Within r²SCAN, W3Ru3Ir2 [Pmmm] is found to have an ε_1 at 633 nm of 2.8 and an imaginary permittivity ε″ at 633 nm of 37.

Within r²SCAN, Ca2ScO3 [No. 71] is found to have an ε_1 at 633 nm of -1.3 and an imaginary permittivity ε″ at 633 nm of 1.2.

Within r²SCAN, Hf5Si4 [No. 193] is found to have an ε_1 at 633 nm of 5.4 and an imaginary permittivity ε″ at 633 nm of 22.

Within r²SCAN, LaRu2GeP [No. 107] is found to have an ε_1 at 633 nm of 8.4 and an imaginary permittivity ε″ at 633 nm of 15.

Within r²SCAN, Ru2PdAl3 [No. 65] is found to have an ε_1 at 633 nm of 4.1 and an imaginary permittivity ε″ at 633 nm of 18.

HfZrMoNi [No. 216] was studied in r²SCAN, where its ε_1 at 633 nm equals -4.7 and its imaginary permittivity ε″ at 633 nm equals 20.

CaY2HfN4 [No. 10] was studied in r²SCAN, where its ε_1 at 633 nm equals 7.7 and its imaginary permittivity ε″ at 633 nm equals 5.8.

Within r²SCAN, SmPdSb [No. 194] is found to have an ε_1 at 633 nm of 5.1 and an imaginary permittivity ε″ at 633 nm of 20.

ScZn11Ga [No. 12] was studied in r²SCAN, where its ε_1 at 633 nm equals -0.07 and its imaginary permittivity ε″ at 633 nm equals 46.

La2MgCo [No. 123] was studied in r²SCAN, where its ε_1 at 633 nm equals -1.7 and its imaginary permittivity ε″ at 633 nm equals 21.

Within r²SCAN, Pd3PtBi4 [No. 8] is found to have an ε_1 at 633 nm of -8.6 and an imaginary permittivity ε″ at 633 nm of 28.

LaMgGa3 [No. 63] was studied in r²SCAN, where its ε_1 at 633 nm equals 2.1 and its imaginary permittivity ε″ at 633 nm equals 19.

LaScCu2Si2 [P-3m1] was studied in r²SCAN, where its ε_1 at 633 nm equals 7.8 and its imaginary permittivity ε″ at 633 nm equals 16.

Within r²SCAN, Ta2Nb2Tc [No. 139] is found to have an ε_1 at 633 nm of 0.06 and an imaginary permittivity ε″ at 633 nm of 25.

Within r²SCAN, Ba2ZnAl7 [No. 115] is found to have an ε_1 at 633 nm of 4.6 and an imaginary permittivity ε″ at 633 nm of 33.

Within r2SCAN+rVV10, CaZrSb [No. 129] is found to have an ε_1 at 633 nm of 3.0 and an imaginary permittivity ε″ at 633 nm of 8.8.